Calculations on orthorhombic VFeIr2 (space group Pmmm) with TM yield a volume of 13.2 Å³/atom.

Calculations on monoclinic Mg3Y2LuN3O3 (space group C2/m) with r2SCAN+D3(BJ) yield a volume of 12.3 Å³/atom.

Calculations on In2SnI6 (space group R3) with rev-vdW-DF2 yield a volume of 43.0 Å³/atom.

Calculations on monoclinic Ba3Sc2Bi4 (space group C2/m) (+1.5% biaxial strain in the (100) plane) with r2SCAN yield a volume of 40.4 Å³/atom.

With GFN1-xTB (tight binding), we obtain for tetragonal SiGe4C3 (space group I-42m) a volume of 15.1 Å³/atom.

With PBEsol, we obtain for triclinic Mg2Pb2SbPAs2 (space group P1) a volume of 29.7 Å³/atom.

Calculations on Sn3SiC (space group Cm) with r2SCAN yield a volume of 23.4 Å³/atom.

With PBEsol, we obtain for trigonal Nb2WMoCo8 (space group P3m1) a volume of 11.9 Å³/atom.